First-principles data

crystal; theory; remark; lattice constant c [Å]; measured
tetragonal perovskite PTO; DFT (PBEsol); doubtful; 4.257; a = 3.902, c = 4.147 Å (tetragonal)